DFT results

When the (11-20) face of LuAgSn (P63mc) (film thickness 9.2 Å) is calculated with optB88-vdW (remark: doubtful: it includes the strain energy of another functional's geometry), the E_surf is 1.15 J/m².
When the (100) surface of CaRhAsF (P4/nmm) (10.0 Å film) is calculated with SOGGA (remark: doubtful: it includes the strain energy of another functional's geometry), the E_surf is 0.97 J/m².
When the (010) face of double perovskite MgLa2RhO6 (film thickness 11.2 Å) is calculated with PET-OMat-S (machine-learned potential), the E_surf is 1.19 J/m².
When the (11-20) face of BeHfSi (P63/mmc) (film thickness 3.7 Å) is calculated with PET-MAD-S 1.6 (machine-learned potential), the E_surf is 2.31 J/m².
We ran r2SCAN+SOC on the (110) face of VCrFeSi (F-43m) (film thickness 4.0 Å) (remark: doubtful: it includes the strain energy of another functional's geometry) and found that its E_surf is 2.12 J/m².
We ran optB88-vdW on the (010) surface of ZrTaC2 (Pmmn) (4.6 Å film) (remark: doubtful: it includes the strain energy of another functional's geometry) and found that its E_surf is 2.01 J/m².
We ran DFT-HSE06 on the (110) face of SrCaZnAs2 (Cmc21) (film thickness 8.2 Å) and found that its E_surf is 0.94 J/m².
We ran WC on the (110) face of Mg3HfPd4 (P4/mmm) (film thickness 6.9 Å) (remark: doubtful: it includes the strain energy of another functional's geometry) and found that its E_surf is 1.43 J/m².